| Compound | Case | Theory | Remark | Result |
|---|---|---|---|---|
| free-standing (001) slab of nonpolar orthorhombic (Pbcn) HfO₂ with 6 cation layers | indexed on a 4.9 × 5.7 × 5.2 Å cell, with 2 H2O taken up on each face per 28 Å² cell | PBEsol on r2SCAN+rVV10 geometries | the same calculation in r2SCAN+rVV10 missed its lab check | surface formation energy (mean of both faces, relative to the crystal and free H2O at 0 K) -0.32 J m-2; ΔE per adsorbed H₂O with respect to the clean film (negative when adsorption is favored) -1.732 eV |
| M-phase (P21/c) ZrO₂ (100) film with 6 layers of metal ions and vacuum on both sides | with 1 HF taken up on each face per 28 Å² cell | r2SCAN on r2SCAN+rVV10 geometries | not checked against measurements | surface formation energy (mean of both faces, relative to the crystal and free HF at 0 K) 0.43 J m-2; energy measured from the monoclinic (P21/c) bulk and a reservoir of free HF at 0 K 123.0 meV per cation; ΔE per adsorbed HF with respect to the clean film (negative when adsorption is favored) -2.254 eV |
| freestanding (110)-oriented tetragonal Hf₀.₅Zr₀.₅O₂ (P42/nmc) thin film with a thickness of 6 cation layers | indexed on a 3.6 × 3.6 × 5.2 Å cell, Hf and Zr in alternate planes, at -3% biaxial strain, bare | LDA on r2SCAN+rVV10 geometries | not checked against measurements; it may have no barrier to the lower form; only metastable | surface formation energy (mean of both faces, relative to the equally strained crystal) 2.03 J m-2; E_rel (ref. bulk m-phase, P21/c, at zero strain) 629.8 meV per cation; absolute electrostatic potential energy difference between the vacuum regions on either side of the slab 0.00 eV |